First-principles data

amorphous Ga-Zn-O with Ga:Zn = 2:1, O atom (bonded to 2 Ga and 1 Zn; 3.41 Å from the defect) at an O vacancy (charge +2; the missing O was bonded to 2 Ga and 1 Zn; nearest metals Zn at 1.9 Å, Ga at 1.9 Å, Ga at 3.0 Å, Zn at 3.3 Å and Ga at 3.5 Å) / LAK on r2SCAN geometries (remark: such values missed their lab check; a learned potential made the glass) / electric quadrupole coupling constant C_Q of the O-17 nucleus 5.21 MHz